First-principles data

| Formula | Space group | System | Method | Magnetic moment of the yttrium atom in the minimum-energy configuration [μ_B] | Ground-state relaxation volume [Å^3] | Nearest yttrium-aluminum separation in the lowest-energy state [Å] | Nearest yttrium-ruthenium separation in the lowest-energy state [Å] |
|---|---|---|---|---|---|---|---|
| Ru2Al3 | #139 | vacancy-mediated yttrium diffusion, on the Ru sublattice, in a pair with one Ru vacancy | r²SCAN | 0 | 13.3 | 2.68 | 3.39 |